Calculated properties

When monoclinic Ga5AlP6 (space group Cm) (+1% biaxial strain in the (001) plane) is calculated with PBE0@PBE, the theoretical smallest valence-to-conduction band gap at the same k-point is 3.000 eV.
We ran PW91 on CuTlO2 (space group P63/mmc) (at 12 GPa) and found that its theoretical E_gap is 0.00 eV.
We ran AM05 on trigonal Zn2SeTe (space group P3m1) and found that its theoretical smallest valence-to-conduction band gap at the same k-point is 0.776 eV. In experiments on ZnSe0.5Te0.5 (alloy, F-43m), the band gap is 2.12 eV.
We ran DFT (LDA) on tetragonal Au2Ag3Pd3 (space group P4mm) and found that its formation energy is -0.08 eV per atom.